Calculated properties

compound & system & functional & remark & result \\
\hline
C2H4 adsorbed on Ir(100) & - & RPBE//rev-vdW-DF2 & the same calculation in rev-vdW-DF2 missed its lab check & adsorption energy E$_{ads}$ (negative = bound) -0.92 eV; E$_f$ (vs. CH$_4$(g), H$_2$(g)) 1.51 eV \\
a-In–Ga–Zn–O with cation ratio In:Ga:Zn = 2:3:1 & In atom (neighbours O at 2.05, 2.09, 2.11, 2.15 and 2.24 Å; nearest metal Ga at 2.95 Å; 2.57 Å from the defect) at an O vacancy with one H 3.0 Å away (charge 0; as H on metal; the missing O was bonded to 2 In, 1 Ga and 1 Zn; the metals nearest to the vacant site are In at 1.9 Å, In at 2.0 Å, In at 2.6 Å, In at 2.9 Å and In at 3.4 Å) & LAK on r2SCAN geometries & a learned potential made the glass; the structure isn't a minimum in HSE06; this form is never the stable one in HSE06 & s-channel spin population in the atom's projector augmented-wave sphere 0.000 electrons; p spin population ρ$_p$ inside the atom's PAW sphere -0.002 electrons; d component of the site-projected spin magnetisation (PAW sphere) 0.001 electrons \\